Computed values

Formula, Space group, System, Method, Remark, Result
low quartz (SiO2), -, "scandium replacing silicon, charge 0, spin 1/2, about C1 symmetry, nucleus: Si with 4 O at 1.60 to 1.63 Å, 3.47 Å from the atom with the most spin", r2SCAN on HSE06 geometries, "HSE06, which gave the structure, may spread the hole too far; the isotropic part lacks core polarization", ²⁹Si Fermi contact term 3.88 MHz; ²⁹Si dipolar hyperfine coupling T (A∥ = a_iso + 2T) -0.42 MHz
α-Al2O3, "R-3c, no. 167", "carbon in an interstitial position, charge 0, atom: Al with 5 O at 1.84 to 2.08 Å and 1 C at 1.91 Å, 1.9 Å from the defect", DFT-r2SCAN, -, ground-state partial charge on aluminum from Bader analysis 2.47 e; shift in the QTAIM atomic charge of Al from its value in the defect-free crystal -0.04 e
CH3CNC* + O* → CH2CNC* + OH* on Ru(10-15), -, -, harmonic transition-state theory on optB88-vdW//rev-vdW-DF2, the same calculation in rev-vdW-DF2 missed its lab check on barriers, "log10(kf/s⁻¹) at 200 °C, per site at unit coverages -3.6; log10(kf/s⁻¹) at 300 °C, per site at unit coverages -0.8; log10(kf/s⁻¹) at 400 °C, per site at unit coverages 1.3; lg(k_rev/s⁻¹) at 300 °C, site-normalised, unit coverages 2.6"
β-Si3N4 (0001) facet functionalized with NH2 at 6.0/nm² and NH at 6.0/nm², -, "Si atom (in C4H12NSi; bonded to N and 2 C, and to N of the surface) of the adsorbed product of the step N-H* + SiMe2(NMe2)2 → N-SiMe2(NMe2)* + HNMe2, coverage 0.67 per nm²", HSE06 ΔSCF on r2SCAN+rVV10 geometries, not checked against measurements; the product may have lower forms, "Si 2p3/2 XPS peak shift in binding energy, referenced to the Si site bonded to 2 N and 2 C in SiMe2(NMe2)2 gas -1.09 eV"
S at the Σ17 (410)[001] symmetric tilt grain boundary in fcc Cu, -, one solute atom per 0.79 nm², RPBE, only its sign in r2SCAN was checked against measurements, "Rice-Wang change in work of separation per solute atom, solute at its most stable site on either fracture surface (negative if embrittling) -1.63 eV"
non-crystalline InGaZnO4 carrying 6.9 OH per nm² of surface, -, "Cl atom (bonded to Al, and to Ga of the surface) of intact adsorbed AlCl3, coverage 0.86 per nm²", r2SCAN on r2SCAN+rVV10 geometries, "one small patch, and a learned potential made the glass; the surface is metastable, as it has a lower form; a bond of the surface opens", Bader effective charge of chlorine in the ground state -0.77 e; Bader charge of Cl with the core hole (hole charge included) -0.01 e; adsorbate's uptake of Bader electrons in response to core ionisation (overstates the charge transfer) 0.17
pair of neutral C and Sr atoms in vacuum, -, "lowest electronic state found, classical scattering by the repulsive part of the potential, by centre-of-mass energy", scalar-relativistic ωB97M-V, not checked against measurements, diffusion cross section at 100 eV 2.52 Å²; diffusion cross section at 300 eV 1.45 Å²; diffusion cross section at 1000 eV 0.655 Å²; diffusion cross section at 3000 eV 0.280 Å²
gas-phase ion-pair formation e⁻ + Sb2 → Sb⁺ + Sb⁻ + e⁻, -, parent molecule: diantimony, PBE0-D3(BJ)//ωB97X-D3(BJ), not checked against measurements; an atom's spin-orbit lowering may be too small, thermochemical threshold at 0 K 10.44 eV
pair of neutral Cr and Pb atoms in vacuum, -, "lowest electronic state found, spin-unrestricted", scalar-relativistic r2SCAN, -, number of unpaired electrons (nα − nβ) at r = 0.3 Å 2; number of unpaired electrons (nα − nβ) at r = 0.35 Å 0.00; number of unpaired electrons (nα − nβ) at r = 0.4 Å 0.00; number of unpaired electrons (nα − nβ) at r = 0.45 Å 0.00; number of unpaired electrons (nα − nβ) at r = 0.6 Å 0.00; number of unpaired electrons (nα − nβ) at r = 0.7 Å 0.00
a-InGaZnO (In:Ga:Zn = 1:1:2), -, "In atom (bonded to 6 O at 2.06 to 2.60 Å), defect-free, quenched sample 2", r2SCAN with semicore states, "such values missed their lab check, which had only other elements; a learned potential made the glass", ¹¹⁵In NQCC (C_Q) -308 MHz
"W (110), bare", -, "reaction Hf(NMe2)4 → Hf(NMe2)3* + NMe2* (Hf(NMe2)4 = tetrakis(dimethylamido)hafnium) at a full inhibitor layer of butanal (bound by butanal → C4H7O* + ½ H2; 4.0 per nm²), 1.48 nm² cell, gas at 10 Pa", transition-state theory on r2SCAN+rVV10, "not checked against measurements; a higher saddle may lie on the way; the inhibitors move aside, over an unknown barrier; with estimated vibrations", "log10 of the pre-exponential factor for the reaction from the adsorbed state in s⁻¹ at 250 °C 8.2; log10 k_fwd (k_fwd in s⁻¹, adsorbed reactant) at 250 °C -20.9"
4H-SiC(0001) surface with one OH bonded to each topmost Si atom, -, "F atom (bonded to B) of intact adsorbed BF3, coverage 1.02 per nm²", r2SCAN+rVV10, an idealized termination, r(F-B) 1.35 Å; vertical offset Δz from the highest non-H atom of the pre-adsorption surface 2.3 Å
C, Fd-3m, Cu on C's site, r2SCAN with HSE06 band edges, less sure for a partly filled d or f shell; a charge may not be stable; the host's gap may be too narrow; this method missed its lab check, transition level ε(2+/+) measured from the VBM 0.28 eV; transition level ε(2+/+) measured down from the CBM 5.01 eV
amorphous Ga-Zn-O with Ga:Zn = 1:2, -, "O atom (bonded to 1 Ga and 2 Zn; 3.10 Å from the defect) at an O vacancy holding one H (charge +1; as H on metal; the missing O was bonded to 2 Ga and 1 Zn; nearest metals Ga at 1.8 Å, Zn at 1.9 Å, Zn at 2.5 Å, Ga at 3.2 Å and Zn at 3.6 Å)", HSE06 on r2SCAN geometries, such values missed their lab check; a learned potential made the glass; includes a lasting rearrangement of the glass, ¹⁷O quadrupole coupling constant (C_Q) 5.70 MHz
bare (111)-oriented rhodium surface, -, "Br atom (bonded to 3 Rh of the surface) of adsorbed atomic Br, coverage 1.01 per nm²", r2SCAN ΔSCF on r2SCAN+rVV10 geometries, not checked against measurements, "Br 3d5/2 core-level shift (CLS) from Br bound to H in gas-phase HBr after conversion to the vacuum scale by adding the adsorbate-free surface's work function -3.14 eV; initial-state contribution to the Br 3d5/2 core-level shift relative to Br bonded to H in gas-phase HBr, with the work function of the adsorbate-free surface added 1.09 eV; final-state relaxation contribution to the Br 3d5/2 chemical shift from bromine bonded to hydrogen in the free HBr molecule, vacuum-referenced by adding the adsorbate-free surface's work function -4.23 eV"
an O vacancy in amorphous In-Ga-Zn oxide (In:Ga:Zn = 3:1:2), -, "168-atom sample no. 3, Fermi level at the conduction band minimum, against ½O2", HSE06 (relaxed in HSE06), a learned potential made the glass; not checked against measurements; corrected for the glass's own relaxation, "E_form,min + E_mig (long-range), charge +2 3.33 eV"